Calculated properties

The point defect V<sub>Ge</sub><sup>0</sup> in β-Ge<sub>3</sub>N<sub>4</sub> (P6<sub>3</sub>/m) (28-atom cell, N-rich growth conditions) was studied in SevenNet-0 (machine-learned potential), where its formation energy equals 8.3 eV.

O substituting for N in Mg2SnSiN4 (I-4) (1 in 16) was studied in GGA-PBE, where its substitution energy equals -1.7 eV.

Within GGA-PBEsol, a neutral Cd-on-Te antisite in PbCdTe2 (R-3m) (28-atom cell) (remark: doubtful: the moment doesn't fit the electron count, so bands are partly filled on this k-mesh) is found to have a calculated gap between filled and empty levels of 0.000 eV.

Within PET-OMAD-S (machine-learned potential), SnSb<sub>2</sub>S<sub>2</sub>Te<sub>2</sub> (R-3m) is found to have a formation energy of -0.1 eV/atom.

Within GGA-PBE, HfTiVMoO8 (P2) is found to have a formation energy of -2.6 eV/atom.

Within HSE06@PBE, a sheet of PdSeO3 (P21/m) (2 layers) is found to have an electron affinity of 3.8 eV.

Within r2SCAN+rVV10, Cr<sub>2</sub>TiS<sub>4</sub> (chromium titanium sulfide) (C2/m) is found to have a density of states within about 0.2 eV of the Fermi level of 0.410 states/eV per atom, a spin polarisation near the Fermi level of 41.12 % and a largest spin moment on one atom of 2.678 μB.

The (0001) surface of Pt<sub>2</sub>Bi<sub>3</sub>Sb (platinum bismuth antimonide) (R-3) (4.0-Å-thick slab) was studied in DFT-LDA (remark: doubtful), where its density of states within about 0.2 eV of the Fermi level equals 0.331 states/eV per atom.

The (100) surface of beta-GaAlO<sub>3</sub> (11.8-Å-thick slab) was studied in PET-MAD-S 1.6 (machine-learned potential), where its surface energy equals 0.8 J/m2.

The (010) surface of ordered Mg<sub>0.8</sub>Zn<sub>0.2</sub>O (Immm) (8.4-Å-thick slab) was studied in PBE+D4+U, where its electron affinity equals 2.1 eV.

Within GGA-PBEsol, the point defect Ti<sub>Sc</sub> in intermetallic LiSc<sub>2</sub>Pt (Fm-3m) (1 out of 16) is found to have a substitution energy of 0.8 eV.

Within r²SCAN, the (100) surface of HfO<sub>2</sub> (hafnium oxide) (C2/m) (12.6-Å-thick slab) is found to have an ionization potential of 5.9 eV.

Pb substituting for Ga in In2GaAlP4 (P3m1) (1 in 4) was studied in GGA-PBE (remark: doubtful: the moment doesn't fit the electron count, so bands are partly filled on this k-mesh), where its net spin moment of the cell equals 0.666 μB and its largest spin moment on one atom equals 0.066 μB.

SnSiGeO<sub>6</sub> (P1) was studied in PBE+D2 (remark: doubtful: it includes the strain energy of another functional's geometry), where its energy of mixing from SnSi2O6 and SnGe2O6 in the C2 structure equals 4.549 meV/atom.

Within GGA-PBEsol, a neutral Li-on-Ta antisite in ferroelectric LiTaO3 (R3c) (40-atom cell) is found to have a mean outward shift of the defect site's first shell of neighbours of 0.099 Å and a largest shift of a host atom of 0.255 Å.

Within PBE0, La3Sc2GaTe9 (P31m) is found to have a calculated band gap of 1.9 eV.

MgCd<sub>2</sub>Zn<sub>2</sub>Te<sub>5</sub> (magnesium cadmium zinc telluride) (Imm2) was studied in GGA-PBEsol, where its lattice constant a equals 4.447 Å, its lattice constant b equals 4.453 Å and its lattice constant c equals 31.76 Å.

Within GGA-PBEsol, the (10-10) surface of NiAs-type SnCu (14.2-Å-thick slab) is found to have a mean distance to the nearest neighbour of 2.564 Å, a distance between the film's outermost nuclei of 12.69 Å and a shortest distance between two atoms of 2.465 Å.

ScNbO<sub>4</sub> (scandium niobium oxide) (Cmc2<sub>1</sub>) was studied in GGA-PBE (remark: doubtful), where its hole mass (harmonic mean over directions) equals 1.720 m_e.

HfTi<sub>2</sub>N<sub>3</sub> (hafnium titanium nitride) (I4/mmm) was studied in PET-OMAD-S (machine-learned potential), where its bulk modulus equals 249 GPa.

The (11-20) surface of InGaPSb (R3m) (6.4-Å-thick slab) was studied in GGA-PBE, where its electron affinity equals 4.6 eV.

The (001) surface of MnP-type IrSi (Pnma) (12.5-Å-thick slab) was studied in GGA-PBEsol, where its density of states within about 0.2 eV of the Fermi level equals 0.466 states/eV per atom.

Zr<sub>2</sub>CSi (Pmc2<sub>1</sub>) was studied in r2SCAN+D3(BJ), where its calculated band gap equals 0.0 eV.

Within r²SCAN, the (100) surface of Ta<sub>2</sub>O<sub>5</sub> (tantalum oxide) (Cmmm) (3.9-Å-thick slab) is found to have a surface energy of 0.7 J/m2.